Simulation summary

[r2SCAN+U+rVV10] cesium potassium manganese bromide (CsKMnBr4) [P21/m] (remark: elastically unstable): density = 3.66 g/cc
[r2SCAN meta-GGA] Pd-Hg compound Pd2Hg5 [P4/mbm]: density = 14.2 g/cc
[r2SCAN meta-GGA] barium zinc indium germanide (BaZnIn2Ge) [Imm2]: density = 6.42 g/cc
[r2SCAN meta-GGA] scandium iron nickel silicide (ScFeNiSi2) [I-4m2]: density = 5.14 g/cc